Computed values

a (110)-oriented GePt10Si4 surface (C2/m) (10.7 Å thin film) was studied in DFT-r2SCAN, where its surface energy equals 1.99 J/m².
a (010)-oriented C2NiPu surface (Amm2) (4.5 Å thin film) was studied in PET-OMat-S (machine-learned potential), where its surface energy equals 1.84 J/m².
The (010) surface of Au4Cu5Zn (C2/m) (3.9 Å film) was studied in DFT-r2SCAN, where its surface energy equals 1.32 J/m².
The (100) surface of CePtSi (I41md) (10.2 Å film) was studied in DFT-r2SCAN, where its surface energy equals 1.56 J/m².
Within DFT-HSE06, a (100)-oriented Ga2Rh2Sr surface (I4/mmm) (4.3 Å thin film) (remark: doubtful: it includes the strain energy of another functional's geometry) is found to have a surface energy of 1.35 J/m².
Within DFT-PBEsol, a (100)-oriented LaNRu2Si2 surface (I4/mmm) (8.1 Å thin film) is found to have a surface energy of 2.08 J/m².
Within DFT-r2SCAN, a (010)-oriented osmium ditelluride surface (Pnnm) (9.6 Å thin film) is found to have a surface energy of 1.16 J/m².
Within DFT-PBEsol, a (100)-oriented AsGaIn2Sb2 surface (I-4m2) (6.6 Å thin film) is found to have a surface energy of 0.53 J/m².